β-brass (CuZn), r2SCAN structure by LAK + Boltzmann transport with a constant relaxation time (remark: the same calculation in r2SCAN missed its lab check on Hall coefficients for a constant mean free path) → ordinary R_H at 295 K (low-field limit, negative if electron-like) 0.160 ×10⁻¹⁰ m³/C
N dangling bond (backed by three Ga) with added H near the interface of Al2SiO5 on GaN(0001), 1.2 Å into the GaN from interface 2, the N face, (000-1), of GaN against Al2SiO5 by TASK (remark: one site in one model; a lower structure may be missing; the same calculation in HSE06 missed its lab check) → Fermi level position above the GaN VBM where the stable charge state changes between +1 and 0 0.23 eV
aqueous deprotonation with ligand loss [Zn(C₂H₃O₂)(H₂O)₅]⁺ → [Zn(C₂H₃O₂)(OH)(H₂O)₃] + H₂O + H⁺, ligand, in any protonation state: acetate by PBE0-D3(BJ)/SMD//B3LYP-D4 with no outer waters and a literature proton hydration energy (remark: the same calculation in ωB97M-V/SMD missed its lab check; the method's mean absolute error on like measurements is 4.1 log units) → pKa value at 25 °C 10.2
HfO2/nitrided SiO2 on Si(001), model's 2 Si atoms bonded to three Si and one O in the Si in a stack by PBEsol on HSE06 geometries (remark: atoms' shifts narrowly missed their lab check; one small model of the interface; the frozen core made Si's shifts 12% too large in test molecules) → avg. initial-state Si 2p CLS vs. mean BE of interior Si 0.95 eV, lower end of the range of initial-state Si 2p binding energy shifts from the average line inside the Si 0.93 eV, initial-state Si 2p binding energy shift (maximum value, zero at the mean line inside the Si) 0.97 eV
gas-phase reaction AgCl(C2H4) → AgCl + C2H4 by a collision-limit estimate on ωB97M-V//PBE0-D3(BJ) (remark: not checked against measurements) → log10 of the upper limit to the high-pressure-limit rate constant (s⁻¹) at 200 °C 5.9, log10 of the upper limit to the high-pressure-limit rate constant (s⁻¹) at 300 °C 7.9, log10 of the upper limit to the high-pressure-limit rate constant (s⁻¹) at 400 °C 9.2
OH/H-terminated Si(100)-(2×1), one OH and one H per dimer, with the OH groups all on one side of the row, etch step (*Si)2(*SiH)Si(OH) + HF(g) → (*Si)(*SiH)SiF(OH) + *SiH (HF breaking the Si-Si back bond), 1.18 nm² cell by rev-vdW-DF2//r2SCAN+rVV10 (remark: r2SCAN+rVV10 missed its lab check on barriers) → activation barrier relative to the adsorbed state 1.70 eV, transition-state energy relative to the separated reactants 1.01 eV, backward reaction barrier 1.78 eV
solid Ir(C7H5O2)(CO)2 (C7H5O2 has SMILES O=c1cccccc1[O-]), molecular crystal, space group P21/c, 4 formula units per primitive cell, hypothetical packing copied from the Rh analogue by r2SCAN-D4//rev-vdW-DF2 (remark: the same calculation in rev-vdW-DF2 missed its lab check on differences between like compounds) → sublimation energy at 0 K without ZPE 114.4 kJ/mol, molar enthalpy of sublimation at T = 298 K, taken as the electronic sublimation energy minus 2RT 109.4 kJ/mol, D4 dispersion correction to the static sublimation energy 62.1 kJ/mol
the reaction Al(CH3)Cl2* → Al(CH3)Cl* + Cl* on Mo(321) by RPBE//rev-vdW-DF2 (remark: the saddle is mainly another motion than the bond's breaking; further bonds break past the saddle; the top lies below the separated reactants or products) → activation barrier relative to the adsorbed reactant -0.05 eV, apparent activation barrier, referenced to the gas-phase reactant -1.87 eV
sulfur–silver neutral-atom pair in isolation, lowest electronic state found by scalar-relativistic r2SCAN → E_HOMO at R = 0.6 Å -2.68 eV, E_HOMO at R = 0.7 Å -4.61 eV, E_HOMO at R = 0.8 Å -6.49 eV, E_HOMO at R = 0.9 Å -6.40 eV, E_HOMO at R = 1 Å -6.03 eV, E_HOMO at R = 1.1 Å -5.97 eV
gaseous BMe2(SiCl3)⁺, doublet, cation of: dimethyl(trichlorosilyl)borane by ωB97X-D3(BJ) → B partial atomic charge (Hirshfeld) 0.29 e, net Hirshfeld charge of each methyl (CH3) ligand 0.12 e, Hirshfeld charge on the trichlorosilyl ligand 0.47 e, net Hirshfeld spin population at the B site 0.27, spin population (Hirshfeld) of each Me ligand 0.09, Hirshfeld spin population on the trichlorosilyl ligand 0.54
scandium monosilicide in Cmcm, C_Si by PBEsol + defect scattering theory (remark: not checked against measurements) → direction-averaged residual resistivity per atomic percent in the dilute limit 9.47 μΩ cm per at.%
gas-phase DI channel e⁻ + NiClBr → 2e⁻ + NiCl⁺ + Br by PBE0-D3(BJ)//ωB97X-D3(BJ) (remark: not checked against measurements) → thermochemical onset at 0 K 12.42 eV
the reaction cyclo[C(CC)CHCHCCHCH]* → cyclo[C(CC)CCHCCHCH]* + H* on Ru(10-11) by harmonic transition-state theory on rev-vdW-DF2 (remark: this method missed its lab check on barriers) → base-10 logarithm of the forward reaction rate constant in s⁻¹ at 200 °C 6.4, base-10 logarithm of the forward reaction rate constant in s⁻¹ at 300 °C 7.6, base-10 logarithm of the forward reaction rate constant in s⁻¹ at 400 °C 8.5, log10(k_rev/s⁻¹) at 300 °C, per site at unit coverages 7.5
Ruddlesden-Popper Ca2HfO4, (001) film at 0% biaxial strain, space group Pbca, the ideal Ruddlesden-Popper cell's axes a ≤ b, single domain at 0 K and fixed strain by DFT (LDA) (remark: not checked against measurements) → lowest principal static dielectric constant 14.1, intermediate principal static dielectric constant 19.8, largest principal static dielectric constant 21.0
amorphous Ga-Zn oxide (Ga:Zn = 5:1), O atom (bonded to 2 Ga and 1 Zn; 3.74 Å from the defect) at interstitial H (charge +1; as a hydroxyl; nearest metals Ga at 2.3 Å, Ga at 2.4 Å, Zn at 2.4 Å, Ga at 2.7 Å and Ga at 2.8 Å) by HSE06 on r2SCAN geometries (remark: such values missed their lab check; a learned potential made the glass) → nuclear quadrupole coupling constant C_Q of ¹⁷O 5.45 MHz
gas-phase reaction Sr(OEt)2 → Sr(OH)(OEt) + C2H4 by ωB97M(2)//PBE0-D3(BJ) (remark: not checked against measurements) → heat of reaction at 298 K (ΔH, negative if exothermic) 56.4 kJ/mol
cadmium(II) telluride, Hᵢ, in its lowest form at each charge by DFT-r2SCAN (remark: not checked against measurements) → minimum principal component of the elastic dipole tensor, charge state -1, Fermi level at the valence band maximum (positive for expansion) -1.7 eV, elastic dipole tensor, middle principal component, q = -1, E_F at VBM, positive if the defect expands the lattice 0.0 eV, largest elastic dipole eigenvalue at charge -1, Fermi energy at the valence-band maximum (positive if the lattice expands) 1.1 eV
α-cristobalite SiO₂(101) with 4.9 Q3 silanols (single Si-OH) per nm², reaction O-SiMe3* + MoO2Cl2 → O-MoO2Cl* + SiMe3Cl (inhibitor's displacement; following O-H* + SiMe3(NMe2) → O-SiMe3* + HNMe2; the grafted Si is bonded to one O of the surface), 1.63 nm² cell by rev-vdW-DF2//r2SCAN+rVV10 (remark: not checked against measurements) → precursor-state adsorption energy before reaction (negative = bound) -0.53 eV, energy change on going from the separated reactants to the separated products 0.23 eV, reaction energy to the adsorbed product state, referenced to the separated reactants, before desorption -0.25 eV, desorption energy of the volatile product 0.48 eV
P_Se in free-standing puckered monolayer GeSe by r2SCAN+rVV10 (remark: depends on the cell's size; such values missed their lab check) → donor level (+1/0) above E_v -0.10 eV, donor level (+1/0) below E_c 1.70 eV, ε(+1/0) − E_vac -5.08 eV
gallium zinc oxide (amorphous, 1 Ga per 1 Zn), Zn atom (bonded to 4 O at 1.92 to 2.16 Å), defect-free, quenched sample 1 by HSE06 on r2SCAN geometries (remark: such values missed their lab check; a learned potential made the glass) → ⁶⁷Zn quadrupole coupling C_Q (eQV_zz/h) 26.4 MHz
bare C54-TiSi2(001), reaction HfCl4 → HfCl3* + Cl* at a full inhibitor layer of (dimethylamino)trimethylsilane (bound by SiMe3(NMe2) → SiC3H9* + C2H6N*; 1.3 per nm²), 1.57 nm² cell by rev-vdW-DF2//r2SCAN+rVV10 (remark: not checked against measurements; the inhibitors move aside, over an unknown barrier; the slab has a lower form; the top may be a constrained point on the way into the layer) → transition-state energy relative to the separated reactants -0.32 eV, TS energy on the inhibited surface relative to that on the uninhibited surface, each at its best site 2.90 eV
gaseous SOF2, name: thionyl fluoride by binary-encounter-Bethe (BEB) theory on Hartree-Fock orbitals with an ωB97M-V threshold (remark: not checked against measurements) → maximum total EI cross section 5.48 Å², electron energy at which the ionization cross section peaks 111 eV
gas-phase reaction In(iBu)Cl2 → InCl2 + iBu by a collision-limit estimate on PBE0-D3(BJ) (remark: not checked against measurements) → log10 of the upper limit to the high-pressure-limit rate constant (s⁻¹) at 200 °C -7.1, log10 of the upper limit to the high-pressure-limit rate constant (s⁻¹) at 300 °C -2.3, log10 of the upper limit to the high-pressure-limit rate constant (s⁻¹) at 400 °C 1.0
(100) facet of HfF₄, reaction Hf(CH3COO)* + F* + CH3COOH(g) → Hf(CH3COO)2* + HF(g) at a top Hf atom (originally bonded to 6 F), 1.52 nm² cell by rev-vdW-DF2//r2SCAN+rVV10 (remark: not checked against measurements) → reaction energy of the ligand uptake step -0.31 eV
aqueous [Zn(C7H6N2)(H2O)5]²⁺, octahedral, singlet, ligand bound by 1 ring N, protonated at ring N; ligand, in any protonation state: benzimidazole by B3LYP-D4/C-PCM with no outer waters → d(Zn–N_ring) 2.053 angstrom, length of the shortest Zn–OH₂ bond 2.156 angstrom, longest Zn–O(aqua) distance 2.167 angstrom
SiHMe3 adsorbed on amorphous HfO2 with 6.7 OH per nm², coverage 0.84 per nm², intact by HSE06-D3//r2SCAN+rVV10 (remark: not checked against measurements; one small patch, and a learned potential made the glass) → adsorption energy E_ads (negative = exothermic) -0.91 eV
calcium- and oxygen-doped cubic rocksalt Al₀.₆₇Sc₀.₃₃N (4.17% of cation sites and 4.17% of anion sites, respectively), stress-free, one quasi-random Al30Sc16Ca2N46O2 cell by r2SCAN+rVV10 → volume per cation site 19.20 Å³
polar orthorhombic HfO₂ containing Zr on 25% of the cation sites in a planar arrangement, adjacent cation planes normal to the a axis being filled in turn, stress-free, Hf24Zr8O64 cell, single domain, axis 1 the long one and 3 along the polarization as counted from fluorite by DFT (LDA) (remark: not checked against measurements) → piezoelectric coefficient e33 -1.55 C/m², piezoelectric coefficient e31 -1.25 C/m², piezoelectric coefficient e32 -1.45 C/m², piezoelectric coefficient e15 -0.17 C/m², piezoelectric coefficient e24 0.72 C/m²
B-niobia, Mo_Nb by DD-RSH-CAM → PL band width W(300 K) for hole capture by the 0 state 0.78 eV
gaseous WF6(SMe2), name: (dimethyl sulfide)hexafluorotungsten by binary-encounter-Bethe (BEB) theory on Hartree-Fock orbitals with an ωB97M-V threshold (remark: not checked against measurements; Hartree-Fock's electronic state may differ from DFT's) → electron-impact ionization rate constant (Maxwellian EEDF, T_e = 2 eV) 1.2e-16 m³/s, electron-impact ionization rate constant (Maxwellian EEDF, T_e = 3 eV) 1.2e-15 m³/s, electron-impact ionization rate constant (Maxwellian EEDF, T_e = 5 eV) 1.1e-14 m³/s, electron-impact ionization rate constant (Maxwellian EEDF, T_e = 10 eV) 7.6e-14 m³/s
Al on W's site in a stack of orthorhombic Hf0.5Zr0.5O2 between W(001) electrodes with 6.0 more O per nm², in the electrode's outer plane at interface 1, at a site bonded to 2 O + 6 W, 7.5×10¹³ per cm² by DFT-r2SCAN (remark: one site in one model; not checked against measurements) → formation energy at the electrode's Fermi level (against fcc Al and bcc W) -1.31 eV
the gas-phase ion-pair formation e⁻ + Ru(acac)(CO)2 → Ru(acac)(CO)⁻ + CO⁺ + e⁻, acac: acetylacetonato by PBE0-D3(BJ)//ωB97X-D3(BJ) (remark: not checked against measurements; a ground state's spin is unsure) → thermochemical onset at 0 K 15.25 eV